[r2SCAN meta-GGA] Ir7Sc in Fm-3m: rigidity modulus = 200 GPa, elastic modulus (E) = 498 GPa
[r2SCAN meta-GGA] HgDyRbTe3 in Cmcm: ΔEf = -1.17 eV atom⁻¹